(001) surface of CuCl2, reaction Cu* + 2 Cl* + DME(g) → Cu vacancy + CuCl2(DME)(g) (DME = 1,2-dimethoxyethane) at a top Cu atom (originally bonded to 4 Cl), surface unit cell of 1.67 nm² by rev-vdW-DF2//r²SCAN+rVV10 (remark: not checked against measurements; a lower magnetic state may exist; its electronic state is in doubt) -> overall energy of reaction per atom etched 2.02 eV